{"compound": "BiSnSbS4", "system": "neutral S monovacancy (V_S) (next to 3 Bi) in a sheet, 28-atom cell", "method": "DFT (PBEsol)", "conduction band minimum below the vacuum level [eV]": 5.05}
{"compound": "α-tellurium(IV) oxide(001) slab", "system": "7.4 Å film", "method": "DFT (PBEsol)", "conduction band minimum below the vacuum level [eV]": 2.90}
{"compound": "orthorhombic lanthanum scandium oxide(001) slab", "space_group": "No. 62", "system": "11.3 Å film", "method": "WC", "conduction band minimum below the vacuum level [eV]": 1.83}
{"compound": "PbSn3O4", "system": "neutral Sn monovacancy (V_Sn) (site 1 of 2) in a sheet, 32-atom cell", "method": "PBE+D3(BJ)", "remark": "doubtful", "conduction band minimum below the vacuum level [eV]": 4.84}
{"compound": "orthorhombic tridymite (SiO2)", "space_group": "C2221", "system": "(110) surface, 13.2 Å film", "observed": "SiO2 (amorphous): electron affinity = 0.9 eV (298 K)", "method": "HSE06@PBE", "conduction band minimum below the vacuum level [eV]": 4.41}
{"compound": "In5As3Sb2", "space_group": "Imm2", "system": "(100) surface, 4.5 Å film", "method": "DFT-LDA", "conduction band minimum below the vacuum level [eV]": 3.84}
{"compound": "GeSiO4", "space_group": "Pmn21", "system": "(100) surface, 7.0 Å film", "method": "PBE+D3(BJ)", "conduction band minimum below the vacuum level [eV]": 6.03}
{"compound": "rhombohedral ordered Ga0.5Al0.5N(11-20) slab", "space_group": "No. 160", "system": "9.4 Å film", "method": "HSE06 hybrid DFT", "conduction band minimum below the vacuum level [eV]": 3.04}
{"compound": "CdTiBr6", "system": "sheet", "method": "DFT (PBEsol)", "conduction band minimum below the vacuum level [eV]": 5.54}
{"compound": "monoclinic ordered MoS1.5Se0.5", "space_group": "No. 6", "system": "2D sheet, 2 layers", "method": "r2SCAN+D3(BJ)", "remark": "doubtful", "conduction band minimum below the vacuum level [eV]": 4.91}
{"compound": "monoclinic LaSrI4(001) slab", "space_group": "No. 15", "system": "6.2 Å film", "method": "DFT (PBEsol)", "conduction band minimum below the vacuum level [eV]": 2.51}
{"compound": "Janus SnSSe", "space_group": "P3m1", "system": "sheet, 1 layer", "method": "PBEsol+D3", "remark": "doubtful", "conduction band minimum below the vacuum level [eV]": 5.06}
{"compound": "wurtzite Si0.5Ge0.5(10-10) slab", "space_group": "No. 186", "system": "6.8 Å film, hydrogen-capped", "method": "HSE06@PBE", "conduction band minimum below the vacuum level [eV]": 3.22}
{"compound": "monoclinic Al2Ga2InAs5(010) slab", "space_group": "No. 8", "system": "6.2 Å film", "method": "PBE0@PBE", "conduction band minimum below the vacuum level [eV]": 4.20}
{"compound": "GaAlO3", "space_group": "Pmn21", "system": "(100) surface, 10.7 Å film", "method": "PBE+D3(BJ)", "remark": "doubtful: the cells may differ in a second way, such as a distortion that only some of them made, so their differences needn't come from the stated change", "conduction band minimum below the vacuum level [eV]": 4.39}
{"compound": "HfO2", "space_group": "P42/nmc", "system": "(100) surface, 14.2 Å film", "observed": "HfO2 (phase not stated): electron affinity = 2.7 eV", "method": "HSE06@PBE", "conduction band minimum below the vacuum level [eV]": 1.31}